Compound, Method, Remark, Standard deviation of the (+2/0) charge transition level across sites at the top of the valence band [eV], Standard deviation of the (+2/+1) charge transition level across sites at the top of the valence band [eV], Standard deviation of the (+1/0) charge transition level across sites at the top of the valence band [eV], "Standard deviation σ of the height of the (+2/0) defect transition level above the valence band edge, over sites at the VB top [eV]", "Standard deviation σ of the height of the (+2/+1) defect transition level above the valence band edge, over sites at the VB top [eV]", "Standard deviation σ of the height of the (+1/0) defect transition level above the valence band edge, over sites at the VB top [eV]"
self-trapped holes (a peroxide at charge +2) in amorphous InGaZnO4 (cooled at 3 K/ps), HSE06 (relaxed in HSE06), "a learned potential made the glass; not checked against measurements, and a related check on crystals missed", 0.16, 0.39, 0.10, 0.13, 0.35, 0.13